DFT results

Crystal; Space group; Theory; Bulk modulus [GPa]
Ti2SnSb3; Fmm2; DFT (r2SCAN); 92
Cu2AlSi4O12H; P1; r2SCAN+U+rVV10; 56
HfTiTl2; I4/mmm; DFT (r2SCAN); 95
AlGeAsO6; Pc; r2SCAN+rVV10; 252
Ge2S3F; R3; r2SCAN+rVV10; 28
CdRb2O2; Pbcn; DFT (r2SCAN); 43
Nb2S; P4/nmm; DFT (r2SCAN); 75
Ni7Ge3; C2/m; DFT (r2SCAN); 192